Simulation summary

formula, symmetry, case, theory, remark, result
PbSb2O6-type calcium metaantimonate, -, -, DFT (r2SCAN), -, static dielectric constant 8.9
WMo2S6, No. 8, -, GFN1-xTB (tight binding), -, hole mass (harmonic mean over directions) 0.864 m_e
KLiTa2O6, No. 146, -, SevenNet-l3i5 (machine-learned potential), -, formation energy -2.64 eV per atom
Ag2CuGa, No. 123, 16 GPa, DFT (PBEsol), -, density of states within about 0.2 eV of the Fermi level 0.281 states/eV per atom
Heusler compound CrRu2Si, -, -, DFT (r2SCAN), not the ground state; doubtful, density of states within about 0.2 eV of the Fermi level 0.057 states/eV per atom; spin polarisation near the Fermi level 53.01 %
AlInGa2O6, No. 164, -, DFT (r2SCAN), -, bulk modulus 210 GPa
Zn3SeTe2, P3m1, -, PET-OMAD-S+D3(BJ) (machine-learned potential), -, elastic constant C44 20.43 GPa
Ge2SSe, -, "2D sheet, uniaxial strain of +2% parallel to the shortest primitive vector", rev-vdW-DF2, -, ionization potential 4.68 eV